Simulation summary

At the r2SCAN0 level, RbClF6 (R-3m) (lattice fixed to that of RbBrF6) shows a theoretical electronic band gap of 5.42 eV. At the PBEsol level, Mn5Si (R32) shows a near-Fermi-level density of states (DOS, window half-width ≈ 0.2 eV) of 1.395 states/eV per atom, a DOS spin polarization near E_F of 15.09 %, a Voigt–Reuss–Hill shear modulus of 36.80 GPa, an aggregate Young's modulus Y (VRH) of 105.7 GPa, an elastic constant C11 of 375.3 GPa and an elastic constant C12 of 271.7 GPa.